Simulation summary

r2SCAN+U+rVV10 predicts that TiH2Br3 (space group P63/mmc) has a mean net atomic charge of Ti from Bader analysis of 1.78 e, a mean net atomic charge of H from Bader analysis of 0.00 e and a mean net atomic charge of Br from Bader analysis of -0.59 e.
DFT-r2SCAN predicts that SrIr2Ga2B (space group P4/mmm) has a mean net atomic charge of Sr from Bader analysis of 1.36 e, a mean net atomic charge of Ir from Bader analysis of -0.80 e, a mean net atomic charge of Ga from Bader analysis of 0.13 e and a mean net atomic charge of B from Bader analysis of -0.01 e.